LuYTl6 (P4/mmm), +1.5% shear strain between [100] and [001] | r2SCAN | mean density of states in a window of roughly ±0.2 eV centred on E$_{F}$ 0.453 states/eV per atom | strain-induced change in total energy 0.430 meV/atom | τ$_{shear}$ 0.357 GPa